DFT results

wurtzite Al0.67Sc0.33N containing 4.17 at.% lanthanum relative to total cations, stress-free, one quasi-random Al30Sc16La2N48 cell, lowest unconstrained path found for polarization reversal in 48 formula units by HSE06 on r2SCAN+rVV10 geometries => calculated band-gap energy (at the transition state) 3.83 eV
gaseous Si(O)HMe, name: hydrido(methyl)oxosilicon by ωB97X-D3(BJ) => Si partial atomic charge (Hirshfeld) 0.54 e, O partial atomic charge (Hirshfeld) -0.48 e, Hirshfeld (stockholder) charge of the terminal H directly attached to the central Si -0.05 e, charge on the methyl ligand from Hirshfeld population analysis -0.01 e
gaseous IrCp(C2Me2), name: (2-butyne)(cyclopentadienyl)iridium by ωB97M-V without VV10//ωB97X-D3(BJ) (remark: not checked against measurements) => mean electronic polarisability at zero frequency 20.5 Å3
wurtzite ZnO containing 25 at.% beryllium relative to total cations, (0001) film at -3% biaxial strain, one quasi-random Zn36Be12O48 cell by r2SCAN+rVV10 (remark: this method missed its lab check) => electronic dielectric constant in the basal plane 3.83, out-of-plane optical dielectric constant (parallel to c) 4.03
Sn ad-cluster of 2 atoms on Si(111) with full H termination, one H to each top Si atom, lowest form found, unreacted with the surface by DFT (PBEsol) (remark: the same calculation in r2SCAN+rVV10 missed its lab check; rests on an intact structure that is metastable against reacting with the surface; the program warned about an electronic state) => E_b = (E_slab + n E_atom − E_cluster/slab)/n 1.91 eV
gas-phase reaction [Mo(OH)4]2 → 2 Mo(OH)4 by ωB97M-V//PBE0-D3(BJ) (remark: not checked against measurements; a ground state's spin is unsure) => dissociation enthalpy at 298 K 185.8 kJ mol⁻¹, reaction free energy at 298 K and 1 bar 120 kJ mol⁻¹, reaction free energy at 500 K and 1 bar 75 kJ mol⁻¹, reaction free energy at 700 K and 1 bar 32 kJ mol⁻¹
dissociation of adsorbed CH2C into CHC* and H* on Si-terminated Mo5Si3(110) by r2SCAN+rVV10//rev-vdW-DF2 (remark: not checked against measurements) => reaction energy relative to isolated adsorbed species, without coadsorbate interactions 0.34 eV
the reaction CH3CH(CH3)NCHCHNC(CH)CH3* → CH3CH(CH3)NCCHNC(CH)CH3* + H* on Al/Co-terminated CoAl(110) by optB88-vdW//rev-vdW-DF2 (remark: the same calculation in rev-vdW-DF2 missed its lab check; the program warned about an electronic state) => activation energy from the adsorbed reactant 0.81 eV